First-principles data

1. aqueous conversion of [CrF(OH)3(H2O)2]⁻ (octahedral, quartet) to [CrF(OH)3(H2O)]⁻ (square pyramidal, quartet), stoichiometry completed with H₂O(l): PBE0-D3(BJ)/SMD//B3LYP-D4 with no outer waters (remark: not checked against measurements) standard Gibbs energy change at 25 °C 12.6 kJ/mol